Simulation summary

Crystal, Space group, Functional, E_form [eV atom⁻¹]
Pd5Au2Tl, P4/mmm, r2SCAN, -0.16
BaBe2Sb2, P-3m1, r2SCAN, -0.40